First-principles data

| Compound | Space group | System | Method | Remark | Result |
|---|---|---|---|---|---|
| gaseous Ta(OMe)3 | - | name: trimethoxotantalum | ωB97X-D3(BJ) | - | Ta–O distance (center to ligand) 1.855 angstrom; O–Ta–O interatomic angle 120 deg |
| gaseous TaO(NH2)2 | - | name: diamidooxotantalum | ωB97X-D3(BJ) | - | Ta–O distance 1.720 angstrom; Ta–N distance (center to ligand) 1.995 angstrom; N–Ta–N interatomic angle 130 deg; angle N-Ta-O 115 deg |
| ligand-exchange intermediate for Ta(CH3O)5(g) + AlH3(g) → TaH(CH3O)4(g) + AlH2(CH3O)(g) | - | singlet, with both the old and the new bonds | ωB97X-D3(BJ) | - | length of the Ta–O bond that is cleaved in the reaction 2.15 angstrom; Ta–O Mayer BO (bond cleaved in the reaction) 0.47; length of the Al–H bond that is cleaved in the reaction 1.69 angstrom; Al–H Mayer BO (bond cleaved in the reaction) 0.56; Ta–H distance (bond formed in the reaction) 2.03 angstrom; Mayer bond index of the Ta-H bond that the reaction creates 0.40 |
| gaseous TaO2Cl⁻ | - | doublet, anion of: chlorodioxotantalum | ωB97X-D3(BJ) | - | Ta–O distance (center to ligand) 1.762 angstrom; Ta–Cl distance 2.407 angstrom; angle Cl-Ta-O 118 deg; O–Ta–O interatomic angle 112 deg |
| gaseous Ta(OH)4 | - | - | PBE0-D3(BJ) | - | Ta-O bond length (central atom to ligand) 1.904 angstrom; partial charge on the central Ta from IAO population analysis 1.53 e; q(Ta) of the central atom from Bader analysis 2.52 e |
| gaseous TaOF | - | name: fluorooxotantalum | ωB97X-D3(BJ) | - | Ta–O distance 1.694 angstrom; Ta–F distance 1.859 angstrom; angle F-Ta-O 111 deg |
| transition state in the aqueous cleavage of the Ta-O bond of TaO(OH)2-OTaO(OH)2 (a cluster model of Ta2O5) by acid hydrolysis with H3O⁺ | - | no further explicit waters, etchant at 1 mol/L, hydrolysis; at this point: Ta-O breaks | B3LYP-D4/C-PCM | - | r(Ta–O_leaving) 3.010 angstrom; imag. freq. (abs. value) 112 cm^-1 |
| gaseous Ta(OMe)⁺ | - | quartet, cation of: methoxotantalum | ωB97X-D3(BJ) | a ground state's spin is unsure | Ta–O distance 1.767 angstrom |
| reaction of TaF5 with HCOOH to form Ta(HCOO)F4 and HF in the gas phase | - | - | ωB97X-D3(BJ) | - | distance between the newly bonded Ta and O atoms in the first product 2.16 angstrom; Mayer bond order of the new Ta-O bond in the first product 1.14; Hirshfeld atomic charge of tantalum in product 1 0.94 e; r(H–F) for the bond formed in the second product 0.93 angstrom; Mayer bond order (MBO) of the newly formed H–F bond in the second product 0.97 |
| gaseous Ta(O)H⁻ | - | doublet, anion of: hydridooxotantalum | ωB97X-D3(BJ) | - | Ta–O distance 1.726 angstrom; Ta–H distance 1.840 angstrom; angle H-Ta-O 110 deg |
| second intermediate in the aqueous cleavage of the Ta-O bond of TaO(OH)2-OTaO(OH)2 (a cluster model of Ta2O5) by NH2OH (by its O) | - | 3 further explicit waters, etchant at 1 mol/L, a path on which the metal first binds the new group; at this point: with the bond whole and a new group other than water on the metal | B3LYP-D4/C-PCM | - | r(Ta–O_leaving) 2.152 angstrom |
| first transition state in the aqueous cleavage of the Ta-O bond of TaO(OH)2-OTaO(OH)2 (a cluster model of Ta2O5) by H2O2 (keeping its O-O bond) | - | 3 further explicit waters, etchant at 1 mol/L, a path on which the metal first binds the new group; at this point: Ta-O forms | B3LYP-D4/C-PCM | - | r(Ta–O_leaving) 1.904 angstrom; imag. freq. (abs. value) 72 cm^-1; incipient Ta–O bond length 3.151 angstrom; bond angle between the attacking and departing groups 74 deg |
| gaseous TaO(NEtMe)3 | - | - | PBE0-D3(BJ) | - | Ta-O bond length (central atom to ligand) 1.723 angstrom; Ta-N bond length (central atom to ligand) 1.987 angstrom; partial charge on the central Ta from IAO population analysis 1.54 e; q(Ta) of the central atom from Bader analysis 2.63 e |
| first intermediate along the pathway for aqueous Ta–O cleavage by HF in Ta2O5 modeled as the TaO(OH)2-OTaO(OH)2 cluster | - | 3 further explicit waters, etchant at 1 mol/L, a path on which the metal first binds the new group; at this point: with the bond whole and a new group other than water on the metal | B3LYP-D4/C-PCM | - | r(Ta–O_leaving) 1.923 angstrom; new Ta–F bond length 1.968 angstrom; bond angle between the newly attached and departing groups 91 deg |
| Al | Fm-3m | Ta-O pair (Ta on Al's site and interstitial O), 108-site supercell | r2SCAN | - | Ta–O separation in the most stable configuration found 4.31 angstrom |
| Ta2O5 model cluster TaO(OH)2-OTaO(OH)2 at the first transition state of its tantalum–oxygen bond cleavage by H3PO4 in aqueous medium | - | 3 further explicit waters, etchant at 1 mol/L, a path on which the metal first binds the new group; at this point: Ta-O forms | B3LYP-D4/C-PCM | - | r(Ta–O_leaving) 1.916 angstrom; imag. freq. (abs. value) 156 cm^-1; incipient Ta–O bond length 2.761 angstrom; bond angle between the attacking and departing groups 78 deg |
| Ta(CH3O)5 + AlH3 → TaH(CH3O)4 + AlH2(CH3O) (gas-phase ligand exchange) | - | - | ωB97X-D3(BJ) | - | reacting Ta-O bond length in reactant 1 1.92 angstrom; Mayer bond index for the Ta-O bond that reacts in the first reactant 1.05; Hirshfeld stockholder charge of the first reactant's tantalum atom 0.87 e; separation between the Al and H atoms of the second reactant's reacting bond 1.59 angstrom; second-reactant Mayer bond order for the Al–H bond that undergoes reaction 0.95; Hirshfeld charge of the aluminum atom in the second reactant 0.49 e |
| the first transition state in the aqueous cleavage of the Ta-O bond of TaO(OH)2-OTaO(OH)2 (a cluster model of Ta2O5) by HCl | - | 3 further explicit waters, etchant at 1 mol/L, its parts already together, a path on which the metal first binds the new group; at this point: Ta-Cl forms | B3LYP-D4/C-PCM | - | r(Ta–O_leaving) 2.088 angstrom; imag. freq. (abs. value) 68 cm^-1; incipient Ta–Cl bond length 3.596 angstrom; bond angle between the attacking and departing groups 85 deg |
| third intermediate in the aqueous cleavage of the Ta-O bond of TaO(OH)2-OTaO(OH)2 (a cluster model of Ta2O5) by HO2⁻ (keeping its O-O bond) | - | 3 further explicit waters, etchant at 1 mol/L, a path on which the metal first binds the new group; at this point: with the bond whole and a new group other than water on the metal | B3LYP-D4/C-PCM | - | r(Ta–O_leaving) 2.214 angstrom |
| the second intermediate in the aqueous cleavage of the Ta-O bond of TaO(OH)2-OTaO(OH)2 (a cluster model of Ta2O5) by H2PO4⁻ | - | 3 further explicit waters, etchant at 1 mol/L, a path on which the metal first binds the new group; at this point: with the bond whole and a new group other than water on the metal | B3LYP-D4/C-PCM | - | r(Ta–O_leaving) 2.390 angstrom |
| the second transition state in the aqueous cleavage of the Ta-O bond of TaO(OH)2-OTaO(OH)2 (a cluster model of Ta2O5) by two HF | - | 3 further explicit waters, etchant at 1 mol/L, its parts already together, a path on which the metal first binds the new group; at this point: Ta-F forms | B3LYP-D4/C-PCM | - | r(Ta–O_leaving) 1.985 angstrom; imag. freq. (abs. value) 108 cm^-1; incipient Ta–F bond length 3.190 angstrom; bond angle between the attacking and departing groups 71 deg |
| TS2 (TaO(OH)2-OTaO(OH)2 + HBr, Ta–O cleavage, Ta2O5 cluster model, aq.) | - | 3 further explicit waters, etchant at 1 mol/L, its parts already together, a path on which the metal first binds the new group; at this point: Ta-O breaks | B3LYP-D4/C-PCM | - | r(Ta–O_leaving) 3.028 angstrom; imag. freq. (abs. value) 81 cm^-1 |
| gaseous Ta(O)Me⁻ | - | doublet, anion of: methyloxotantalum | ωB97X-D3(BJ) | - | Ta–O distance 1.733 angstrom; Ta–C distance 2.194 angstrom; angle C-Ta-O 116 deg |